Simulation summary

gas-phase dissociative electron attachment e⁻ + TiCl(OMe)2 → TiCl(OMe)⁻ + OCH3 by r²SCAN-D4//ωB97X-D3(BJ) (remark: not checked against measurements) -> thermochemical threshold at 0 K 3.86 eV
the gas-phase ion-pair formation e⁻ + IrO2Br → IrO2⁺ + Br⁻ + e⁻ by r²SCAN-D4//ωB97X-D3(BJ) (remark: not checked against measurements) -> thermochemical threshold at 0 K 10.40 eV
the gas-phase dissociative ionization e⁻ + C(OH) → C + OH⁺ + 2 e⁻ by CCSD(T)//ωB97X-D3(BJ) (remark: not checked against measurements) -> thermochemical threshold at 0 K 18.36 eV
gas-phase ion-pair formation e⁻ + GeH2Me → GeHMe⁺ + H⁻ + e⁻ by r²SCAN-D4//ωB97X-D3(BJ) (remark: not checked against measurements) -> thermochemical threshold at 0 K 10.12 eV
the gas-phase dissociative electron attachment e⁻ + Mg(NMe2)(OH) → Mg(OH)⁻ + NMe2 by ωB97M-V//ωB97X-D3(BJ) (remark: not checked against measurements) -> thermochemical threshold at 0 K 1.71 eV
gas-phase dissociative ionization e⁻ + Te(iPr)Cl → TeCl⁺ + iPr + 2 e⁻ by PBE0-D3(BJ)//ωB97X-D3(BJ) (remark: not checked against measurements) -> thermochemical threshold at 0 K 10.88 eV
the gas-phase dissociative electron attachment e⁻ + RhCl(OH) → Rh(OH)⁻ + Cl by B2GP-PLYP-D3(BJ)//ωB97X-D3(BJ) (remark: not checked against measurements; a ground state's spin is unsure) -> thermochemical threshold at 0 K 2.50 eV
gas-phase dissociative ionization e⁻ + Ru(EtCp)(dmpd) → Ru(EtCp)⁺ + dmpd + 2 e⁻, dmpd: 2,4-dimethylpentadienyl by r²SCAN-D4//ωB97X-D3(BJ) (remark: not checked against measurements) -> thermochemical threshold at 0 K 10.62 eV
the gas-phase dissociative ionization e⁻ + GeH3(NEtMe) → GeH3 + NEtMe⁺ (rearranged) + 2 e⁻ by B2GP-PLYP-D3(BJ)//ωB97X-D3(BJ) (remark: not checked against measurements) -> thermochemical threshold at 0 K 8.20 eV
the gas-phase dissociative ionization e⁻ + ZrCl2(NEt2) → ZrCl2⁺ + NEt2 + 2 e⁻ by PBE0-D3(BJ)//ωB97X-D3(BJ) (remark: not checked against measurements) -> thermochemical threshold at 0 K 11.23 eV
the gas-phase dissociative ionization e⁻ + SiEt(NMe2)2 → Si(NMe2)2⁺ + C2H5 + 2 e⁻ by r²SCAN-D4//ωB97X-D3(BJ) (remark: not checked against measurements) -> thermochemical threshold at 0 K 8.84 eV
the gas-phase dissociative electron attachment e⁻ + SnMe2(NH2)2 → SnMe2(NH2) + NH2⁻ by PBE0-D3(BJ)//ωB97X-D3(BJ) (remark: not checked against measurements) -> thermochemical threshold at 0 K 2.54 eV